Calculated properties

CaMgGe (P63/mmc), on the lattice of CaZnGe / GAM (remark: doubtful: it relaxed to a cell whose proportions differ from the given one's by over 8%) / electronic density of states near the Fermi level (within about 0.2 eV): 0.195 states/eV per atom